Computed values

Q: What does MACE-MPA-0+D3(BJ) (machine-learned potential) give for monoclinic NbOBrI (space group C2, no. 5)?
A: The lowest optical-branch frequency at the BZ center (negative for an imaginary mode) is 52.20 1/cm.

Task: estimate the PBE result for MgSiN2 (space group P3m1).
Answer: a 3.108 angstrom, lattice constant c 5.299 angstrom, D_calc 3.011 g/cm^3, nearest-neighbor distance averaged over all atoms 1.793 angstrom and mean Si–neighbor distance (4 nearest neighbors) 1.850 angstrom
In the lab, MgSiN2 (Pna21) shows a density of 3140 kg/m³, or 3.14 g/cm³ (ceramic, 300 K).

Task: estimate the PBEsol result for a N-on-Se substitution in trigonal HgZnSSe (space group P3m1, no. 156) (1 in 9).
Answer: a 3.998 angstrom, lattice constant c 6.647 angstrom, average distance from the impurity site to the 4 nearest atoms 2.018 angstrom and ΔV_atom/V_atom -3.752 %

Q: What does r²SCAN give for CrFeO3 (space group R-3)?
A: The largest on-site spin moment is 3.970 μB.

Q: What does PBE0@PBE give for the (010) surface of Pb3SSe2 (space group Immm) (12.1 Å film)?
A: The calculated bandgap is 2.36 eV.

Task: estimate the SevenNet-l3i5 (machine-learned potential) result for cubic Mg₃ZnSeS₃ (space group Pm-3m, no. 221) (remark: doubtful: the cell and its end members may not have kept one structure).
Answer: Mg₃ZnS₄–Mg₃ZnSe₄ mixing energy (Pm-3m endmembers as reference) 28.80 meV/atom

Task: estimate the PBEsol result for a neutral Ti vacancy defect (site 3 of 3) in orthorhombic NbTi₃Si₄ (space group Pmmm, no. 47) (under -1.2% of biaxial strain in the (001) plane (on the ordered crystal's own axes), 32-atom cell, from the pure elements).
Answer: formation enthalpy 1.85 eV

Q: What does SevenNet-l3i5 (machine-learned potential) give for monoclinic Bi₂Sb₂SeTe₅ (space group Cm, no. 8) (remark: doubtful: it includes the strain energy of another functional's geometry)?
A: The E_f is -0.20 eV/atom.

Task: estimate the r²SCAN result for the (001) surface of rock-salt HfC (space group Fm-3m) (7.0 Å film).
Answer: work function 3.87 eV
In the lab, HfC (Fm-3m) shows a work function of 3.4 eV.

Task: estimate the PBE result for an Al-on-Ti substitution (site 4 of 4) in monoclinic TiO₂ (space group C2, no. 5) (25% Al).
Answer: calculated width of the largest electronic gap close to E_F 3.175 eV and calculated occupied-unoccupied gap 0.152 eV
In the lab, undoped TiO2 (phase not stated) shows a band gap of 3.0 eV (298 K).

Q: What does PET-MAD-S 1.6 (machine-learned potential) give for Mo3WSi8 (space group Immm)?
A: The bulk modulus B is 193 GPa.

Q: What does LDA give for the (11-20) surface of MgCd2Te3 (space group P3m1) (7.0 Å film)?
A: The calculated direct gap E_g,dir is 1.763 eV.